First-principles data

Q: What does PBE give for Sn2NiPdCu4 (No. 25) (-3% biaxial strain in the (001) plane, other dimensions held)?
A: The electronic DOS in a window of about ±0.2 eV centered on the Fermi energy is 0.359 states/eV per atom.

Q: What does PBE give for Ba2MnVO6 (Pmm2)?
A: The electronic DOS in a window of about ±0.2 eV centered on the Fermi energy is 0.198 states/eV per atom, the spin polarization P close to the Fermi level is 14.11 % and the max. atomic spin moment ms is 3.180 μB.

Task: estimate the PBE+D3(BJ) result for ReZrSe4 (No. 187) (+2.4% uniaxial strain along [11-20], other dimensions held).
Answer: electronic DOS in a window of about ±0.2 eV centered on the Fermi energy 0.586 states/eV per atom, strain energy Es 3.398 meV atom⁻¹ and uniaxial stress (+ tensile, − compressive) 2.506 GPa

Q: What does rVV10 give for Sn2SbBr (No. 38) (at 1.5 GPa)?
A: The electronic DOS in a window of about ±0.2 eV centered on the Fermi energy is 0.321 states/eV per atom and the average electron speed at the Fermi level is 5.585 10⁵ m/s.

Task: estimate the PBEsol result for RuIr (Cmmm).
Answer: electronic DOS in a window of about ±0.2 eV centered on the Fermi energy 1.575 states/eV per atom, average electron speed at the Fermi level 4.587 10⁵ m/s, spin polarization P close to the Fermi level -21.86 % and max. atomic spin moment ms 0.572 μB

Task: estimate the PBEsol result for TiP (No. 194) (remark: doubtful: the average over energy may be far from the value at the Fermi level itself, and can even change the other way).
Answer: electronic DOS in a window of about ±0.2 eV centered on the Fermi energy 0.353 states/eV per atom

Q: What does r2SCAN give for Fe2ScNaO4 (No. 123)?
A: The electronic DOS in a window of about ±0.2 eV centered on the Fermi energy is 0.276 states/eV per atom, the spin polarization P close to the Fermi level is -61.65 % and the max. atomic spin moment ms is 3.283 μB.

Task: estimate the PBEsol result for Pd3PtGe2Si2 (No. 38).
Answer: electronic DOS in a window of about ±0.2 eV centered on the Fermi energy 0.230 states/eV per atom

Task: estimate the PBE result for Al4AgNi2Ru (No. 166) (+2.4% biaxial strain in the (0001) plane).
Answer: electronic DOS in a window of about ±0.2 eV centered on the Fermi energy 0.325 states/eV per atom, strain energy Es 13.44 meV atom⁻¹ and mean biaxial stress (tension positive) 6.572 GPa

Task: estimate the PBEsol result for Ni2PtCo2 (No. 160) (+1.2% biaxial strain in the (0001) plane).
Answer: electronic DOS in a window of about ±0.2 eV centered on the Fermi energy 1.242 states/eV per atom, spin polarization P close to the Fermi level -73.31 %, max. atomic spin moment ms 1.768 μB and mean biaxial stress (tension positive) 5.713 GPa

Q: What does LDA give for TiSe2 (No. 137) (at 2 GPa) (remark: doubtful)?
A: The electronic DOS in a window of about ±0.2 eV centered on the Fermi energy is 0.284 states/eV per atom.

Task: estimate the PBE result for RhPd (P4/mmm) (-2.4% uniaxial strain along [110]).
Answer: electronic DOS in a window of about ±0.2 eV centered on the Fermi energy 1.940 states/eV per atom, average electron speed at the Fermi level 3.309 10⁵ m/s, strain energy Es 5.135 meV atom⁻¹ and uniaxial stress (+ tensile, − compressive) -4.175 GPa

Q: What does r2SCAN give for Nb2CN (No. 59) (-2% uniaxial strain along [001])?
A: The electronic DOS in a window of about ±0.2 eV centered on the Fermi energy is 0.395 states/eV per atom.

Task: estimate the PBE result for Nb4TaCN4 (No. 156) (+6.75% shear strain between [11-20] and [0001]).
Answer: electronic DOS in a window of about ±0.2 eV centered on the Fermi energy 0.299 states/eV per atom, strain energy Es 28.44 meV atom⁻¹ and shear component of the stress tensor 12.05 GPa

Task: estimate the PBE result for hexagonal NiFeGe (remark: not the ground state).
Answer: electronic DOS in a window of about ±0.2 eV centered on the Fermi energy 1.030 states/eV per atom, spin polarization P close to the Fermi level -52.95 % and max. atomic spin moment ms 2.074 μB

Task: estimate the PBE result for PdCo3GeSi3 (No. 6).
Answer: electronic DOS in a window of about ±0.2 eV centered on the Fermi energy 0.336 states/eV per atom

Task: estimate the LDA result for Zr2Hf2C3N (No. 166) (-1.2% biaxial strain in the (0001) plane).
Answer: electronic DOS in a window of about ±0.2 eV centered on the Fermi energy 0.177 states/eV per atom

Task: estimate the MS2 result for GaGe (No. 186) (on the lattice of SnGe).
Answer: electronic DOS in a window of about ±0.2 eV centered on the Fermi energy 0.871 states/eV per atom

Task: estimate the PW91 result for B1 CdSe (remark: doubtful).
Answer: electronic DOS in a window of about ±0.2 eV centered on the Fermi energy 0.187 states/eV per atom

Task: estimate the PBEsol result for TiHfB2 (No. 31).
Answer: electronic DOS in a window of about ±0.2 eV centered on the Fermi energy 0.508 states/eV per atom

Task: estimate the PBE result for Zr3Hf3O2 (No. 5) (+2% biaxial strain in the (001) plane).
Answer: electronic DOS in a window of about ±0.2 eV centered on the Fermi energy 0.645 states/eV per atom, strain energy Es 11.36 meV atom⁻¹ and mean biaxial stress (tension positive) 4.997 GPa

Task: estimate the PBE+D3(BJ) result for InBNBi (No. 8) (on the lattice of InBNSb).
Answer: electronic DOS in a window of about ±0.2 eV centered on the Fermi energy 0.324 states/eV per atom and average electron speed at the Fermi level 7.265 10⁵ m/s

Q: What does PBE give for RuOsB4 (No. 25)?
A: The electronic DOS in a window of about ±0.2 eV centered on the Fermi energy is 0.212 states/eV per atom.

Task: estimate the optB86b-vdW result for Sn2Au3Cu3 (No. 187).
Answer: electronic DOS in a window of about ±0.2 eV centered on the Fermi energy 0.267 states/eV per atom